| formula | space group | functional | modulus of rigidity [GPa] | tensile modulus [GPa] | experiment |
|---|---|---|---|---|---|
| Pd2InAl | Fm-3m | DFT-r2SCAN | 34 | 94 | - |
| ordered CdTe₀.₂₅S₀.₇₅ | P4̄3m, cubic | r2SCAN+rVV10 | 15 | 41 | - |
| CoLi₄TeO₆ | C2, monoclinic | r2SCAN+U | 56 | 141 | - |
| La3Cu3Sb4 | I-43d | DFT-r2SCAN | 49 | 120 | - |
| AlTi₈ | Cmcm, orthorhombic | DFT-r2SCAN | 57 | 148 | - |
| BeZnTe₂ | I4̄2d, tetragonal | DFT-r2SCAN | 33 | 82 | - |
| ordered Mg₀.₅Hg₀.₅Te | R3m, rhombohedral | r2SCAN+rVV10 | 13 | 35 | - |
| La2Pt3Ge | R-3m | DFT-r2SCAN | 49 | 132 | - |
| Ir₃Th₇ | P6₃mc, hexagonal | DFT-r2SCAN | 28 | 74 | - |
| tetragonal spinel Cr₂FeO₄ | - | r2SCAN+U | 72 | 191 | Cr2FeO4 (chromite, spinel, Fd-3m): shear modulus = 104.9 GPa (single crystal, 298 K) |
| rock-salt SrSe | - | r2SCAN+rVV10 | 31 | 76 | - |
| Ni₄Sb₃Se₅ | R3, rhombohedral | r2SCAN+rVV10 | 53 | 137 | - |